Simulation summary

AgGa2AsSe2 in I-4m2, no. 119, Zn_Ga, sublattice concentration 1/10
functional: r²SCAN
substitution energy: 0.5 eV

spinel magnesium orthogermanate, Cd_Mg, sublattice concentration 1/16
functional: PBEsol
substitution energy: 4.1 eV

ordered Mg0.5Zn0.5Ni2 in F-43m, no. 216, Ga_Zn, sublattice concentration 1/4
functional: PET-OMat-S (machine-learned potential)
substitution energy: -0.2 eV

GeSiN2O in Pc, no. 7, Cl_O (next to 1 Ge and 1 Si), sublattice concentration 1/8
functional: r2SCAN+D3(BJ)
remark: doubtful: it includes the strain energy of another functional's geometry
substitution energy: 4.9 eV